Computed values

Q: What does MACE-MPA-0 (machine-learned potential) give for the (110) facet of L10 NiFe (8.7 Å film)?
A: The surface energy per unit area is 2.58 J/m².

Q: What does DFT (PBE) give for the (110) facet of orthorhombic Ge2 Hf1 Si2 Ti1 in F222 (8.6 Å film) (remark: doubtful: it includes the strain energy of another functional's geometry)?
A: The surface energy per unit area is 1.90 J/m².

Task: estimate the MEAM (force field) result for the (110) surface of Mn2CoNi in P4/mmm (8.1 Å film).
Answer: surface energy per unit area 1.09 J/m²

Task: estimate the PET-OMat-S (machine-learned potential) result for the (10-10) facet of rhombohedral MgSiN2 (magnesium silicon nitride) in R-3m (4.9 Å film).
Answer: surface energy per unit area 1.84 J/m²

Task: estimate the r2SCAN meta-GGA result for the (11-20) surface of CaMn2P2 in P-3m1 (3.7 Å film) (remark: doubtful: it includes the strain energy of another functional's geometry).
Answer: surface energy per unit area 0.98 J/m²

Q: What does r2SCAN meta-GGA give for the (100) surface of TiVGe2Si2 in C2 (6.3 Å film) (remark: doubtful: it includes the strain energy of another functional's geometry)?
A: The surface energy per unit area is 1.69 J/m².

Task: estimate the r2SCAN meta-GGA result for the (11-20) facet of hexagonal molybdenum phosphide (9.7 Å film) (remark: doubtful: it includes the strain energy of another functional's geometry).
Answer: surface energy per unit area 2.58 J/m²

Q: What does DFT (PBEsol) give for the (001) facet of orthorhombic Cs2O (cesium monoxide) in Pnnm (6.3 Å film)?
A: The surface energy per unit area is 0.28 J/m².

Task: estimate the SevenNet-l3i5 (machine-learned potential) result for the (001) facet of monoclinic Fe6 Mn1 in C2/m (11.3 Å film).
Answer: surface energy per unit area 2.66 J/m²

Task: estimate the DFT (PBEsol) result for the (11-20) facet of rhombohedral ordered LiCl0.75Br0.25 in R-3m (5.6 Å film).
Answer: surface energy per unit area 0.48 J/m²

Q: What does DFT (PBEsol) give for the (11-20) facet of trigonal Al3 Cu1 Ni1 in P3m1 (6.1 Å film)?
A: The surface energy per unit area is 1.57 J/m².

Task: estimate the SevenNet-0 (machine-learned potential) result for the (010) facet of monoclinic Al1 In1 N4 Sc1 Y1 in Cm (3.5 Å film).
Answer: surface energy per unit area 0.95 J/m²

Task: estimate the DFT (PBE) result for the (100) facet of monoclinic YTaO4 (yttrium tantalate) in P21 (10.3 Å film).
Answer: surface energy per unit area 1.01 J/m²

Q: What does r2SCAN meta-GGA give for the (11-20) surface of Zn2SeTe in R3m (6.2 Å film)?
A: The surface energy per unit area is 0.35 J/m².

Q: What does DFT (PBE) give for the (110) surface of fluorite-type CoSi2 in Fm-3m (7.5 Å film) (remark: doubtful: it includes the strain energy of another functional's geometry)?
A: The surface energy per unit area is 1.69 J/m².

Task: estimate the DFT (PBE) result for the (110) facet of B2 IrAl (16.9 Å film) (remark: doubtful: it includes the strain energy of another functional's geometry).
Answer: surface energy per unit area 1.68 J/m²

Q: What does DFT (PBE) give for the (11-20) surface of Cd4S3Se in P3m1 (6.4 Å film)?
A: The surface energy per unit area is 0.31 J/m².

Q: What does PET-OMat-S (machine-learned potential) give for the (11-20) facet of trigonal Cd1 S1 Se1 Zn1 in P3m1 (6.1 Å film)?
A: The surface energy per unit area is 0.22 J/m².

Q: What does SevenNet-0 (machine-learned potential) give for the (100) facet of orthorhombic Co1 Ge2 Ni1 in Pmn21 (3.4 Å film)?
A: The surface energy per unit area is 0.91 J/m².

Task: estimate the MACE-MPA-0 (machine-learned potential) result for the (111) facet of CaF2-type iron disilicide (12.4 Å film).
Answer: surface energy per unit area 1.17 J/m²

Q: What does WC give for the (110) surface of Fe2PtNi in Pmmm (6.4 Å film) (remark: doubtful: it includes the strain energy of another functional's geometry)?
A: The surface energy per unit area is 2.46 J/m².

Task: estimate the DFT (PBEsol) result for the (100) surface of Ba2CaB2O6 in C2/m (4.2 Å film).
Answer: surface energy per unit area 0.93 J/m²

Task: estimate the PET-MAD-S 1.6 (machine-learned potential) result for the (11-20) surface of TaMoCN in P-6m2 (5.8 Å film).
Answer: surface energy per unit area 2.61 J/m²

Task: estimate the DFT (PBE) result for the (010) facet of orthorhombic Ge2 N2 O1 in Cmc21 (11.6 Å film) (remark: doubtful: it includes the strain energy of another functional's geometry).
Answer: surface energy per unit area 1.44 J/m²

Task: estimate the vdW-DF-cx result for the (100) facet of orthorhombic TiSi (titanium monosilicide) in Cmmm (5.5 Å film) (remark: doubtful: it includes the strain energy of another functional's geometry).
Answer: surface energy per unit area 2.03 J/m²

Task: estimate the PBE+D3 result for the (010) surface of InGa2Al2As5 in Cm (6.2 Å film) (remark: doubtful: it includes the strain energy of another functional's geometry).
Answer: surface energy per unit area 0.80 J/m²

Task: estimate the DFT (PBE) result for the (110) surface of NaPb in P4/mmm (9.5 Å film) (remark: doubtful: it includes the strain energy of another functional's geometry).
Answer: surface energy per unit area 0.27 J/m²

Q: What does DFT (PBE) give for the (10-10) facet of rhombohedral Ag1 Au1 in R-3m (6.8 Å film)?
A: The surface energy per unit area is 0.84 J/m².

Q: What does DFT-LDA give for the (11-20) facet of kotulskite (palladium monotelluride) (10.5 Å film) (remark: doubtful: it includes the strain energy of another functional's geometry)?
A: The surface energy per unit area is 0.83 J/m².

Q: What does DFT (PBE) give for the (001) surface of perovskite BaZrS3 in Pnma (7.0 Å film)?
A: The surface energy per unit area is 0.43 J/m².

Q: What does AM05 give for the (110) facet of orthorhombic Al2 Cu1 in Pmmm (6.5 Å film) (remark: doubtful: it includes the strain energy of another functional's geometry)?
A: The surface energy per unit area is 1.18 J/m².

Q: What does DFT (PBEsol) give for the (010) facet of orthorhombic ordered InBr0.5I0.5 in Amm2 (7.0 Å film)?
A: The surface energy per unit area is 0.20 J/m².